| crystal | symmetry | theory | remark | bulk modulus [GPa] |
|---|---|---|---|---|
| ScPdGa5 | P4/mmm | PET-OMat-S (machine-learned potential) | - | 80 |
| triclinic Ta$_{10}$NiIr | #2 | PBEsol | - | 226 |
| Ti3Ni2Zn3 | P-62m | PBEsol | - | 139 |
| cubic Ba$_{2}$TiPbO$_{6}$ | #225 | MACE-MPA-0 (machine-learned potential) | - | 131 |
| trigonal IrPtCu$_{2}$Al$_{4}$ | #156 | PET-OMat-S (machine-learned potential) | - | 145 |
| cubic Sc$_{4}$As$_{3}$Se | #221 | PET-OMAD-S (machine-learned potential) | - | 90 |
| BaAsH | R3m | PBEsol | - | 33 |
| Ag4AsCuGa | P4/mmm, no. 123 | SevenNet-0 (machine-learned potential) | doubtful: it relaxed to a cell whose proportions differ from the given one's by over 8% | 79 |